crystal	symmetry	method	result
BaCa3Zr2Ti2O12	R3m	PBEsol	mh* (harmonic average over directions) 1.428 mₑ
antiperovskite Sr3SnO	Pm-3m	LDA	mean atomic volume 25.4 Å³ per atom